Crystal  Space group  Case  Functional  Remark  Result
near-interface oxygen vacancy in a-SiO2/a-InGaZnO4, structural model 2  -  1.8 Å into the amorphous SiO2 from interface 1, total charge 0, reaction: Si-Si + H2 → Si-H + H-Si  r²SCAN+rVV10  one path at one site in one model; not checked against measurements  forward activation energy 1.55 eV; back-reaction barrier, Eb,rev 3.39 eV; reaction energy ΔEr (EFS − EIS) -1.84 eV
tetragonal (P42/nmc) ZrO2 with Be on 9.38% of the cation sites and compensating vacancies on 4.69% of the O sites  -  stress-free, one quasi-random Zr29Be3O61 cell  DFT-PBEsol  not checked against measurements; the tetragonal cell is distorted, and is tetragonal only on average  average high-frequency dielectric constant ε∞ 5.22
hydroxylated monoclinic HfO2(-111), with 2.3 terminal OH and 2.3 bridging OH per nm²  -  O atom (bonded to S, and to Hf of the surface; one of 2 alike) of intact adsorbed MeSO3H, coverage 0.76 per nm²  PBEsol ΔSCF on r²SCAN+rVV10 geometries  not checked against measurements; at best metastable, as a reacted form is lower  O 1s binding energy shift relative to O bonded to S in gas-phase methanesulfonic acid -0.08 eV
interstitial hydrogen at the coincidence interface joining the (110) face of tetragonal WSi2 to the tantalum-terminated (0001) face of TaN in the WC structure  -  A = 0.71 nm² per solute, coincidence lattice of 4:9 surface meshes, azimuthal rotation 0.2°, TaN strained by 3.1% and 2.3%  DFT-PBEsol  the same calculation in r2SCAN missed its lab check; an idealized interface, with no sites tried inside the TaN; the conductor would break within itself first  change in ideal work of separation per segregant atom, Rice-Wang thermodynamic model, segregant on the WSi2 fracture surface (negative if embrittling) -0.51 eV
am-InGaZnO4 with a surface OH concentration of 6.9 per nm²  -  Si atom (in ClHSi; bonded to H and Cl, and to 2 O of the surface) of the adsorbed product of the step O-H* + O-SiHCl2* → (O)2SiHCl* + HCl (earlier: SiHCl3 binds at O-H and loses Cl as HCl), surface coverage 0.86 nm⁻²  r²SCAN+rVV10  one small patch, and a learned potential made the glass; the surface is metastable, as it has a lower form; the product may have lower forms  interatomic distance between bonded Si and H atoms 1.47 Å; interatomic distance between bonded Si and Cl atoms 2.12 Å; Si–O bond length to the surface 1.61 Å; vertical position with respect to the top non-H surface atom prior to adsorption 0.4 Å
the gas-phase dissociative ionization e⁻ + SnH(NH2) → SnH + NH2⁺ + 2 e⁻  -  -  ωB97M-V//ωB97X-D3(BJ)  not checked against measurements  thermochemical threshold at 0 K 14.28 eV
clean alpha-Al2O3 (0001)  -  ordered monolayer of the carboxylic acid C12H24O3 (R-COOH → RCOO* + H*, R = 11-hydroxyundecyl, H* on a surface anion)  r²SCAN+rVV10 on rev-vdW-DF2 geometries  not checked against measurements; a small difference, which magnifies errors  reaction energy per additional molecule as coverage goes from 2.56 to 3.41 nm⁻² (negative if favourable) -4.0 eV; reaction energy per additional molecule as coverage goes from 3.41 to 5.11 nm⁻² (negative if favourable) -2.9 eV
single gas-phase pair of neutral As and Pd atoms  -  b = 0 trajectory on the lowest electronic state found, as a function of relative translational energy  scalar-relativistic r²SCAN  not checked against measurements  minimum internuclear distance at a collision energy of 1000 eV 0.633 Å; minimum internuclear distance at a collision energy of 3000 eV 0.4578 Å
low quartz (silica)  -  C replacing O, net spin moment: 2 μB for charge 0, 1 μB for charge -1  DD-r²SCAN  -  ΔQ (0/-1) 2.03 amu^½ Å; largest atomic displacement between the 0 and -1 charge states 0.28 Å
PZT 50/50  R3m  N replacing O, Wyckoff 9b, neighbors Zr ×1, Ti ×1, Pb ×1, avg. distance 2.19 Å  r²SCAN with HSE06 band edges  this method missed its lab check on levels  no-phonon line energy for electron trapping by the defect in charge state 0 2.83 eV; relaxation energy for electron capture in charge state 0 1.02 eV; mean energy of the phonons coupled to electron capture by a center of charge 0 47 meV; classical NMP barrier (e⁻ capture, initial charge state 0) 0.81 eV; PL FWHM (300 K, electron capture, initial charge 0) 0.61 eV
splitting of CHNC(CH3)NC* into co-products CH3CNCH* and CN* on the (111) face of iridium  -  -  rev-vdW-DF2  -  transition-state N–C bond length for the bond being broken 2.05 Å; magnitude of the TS imaginary frequency with the slab atoms held fixed 354 cm^-1; net charge on the adsorbate at the saddle point (Bader partitioning) -0.60 e; E_ZPE(TS) − E_ZPE(IS) -0.09 eV
the gas-phase dissociative ionization e⁻ + PbCl3 → PbCl2 + Cl⁺ + 2 e⁻  -  -  CCSD(T)//ωB97X-D3(BJ)  not checked against measurements  thermochemical threshold at 0 K 13.87 eV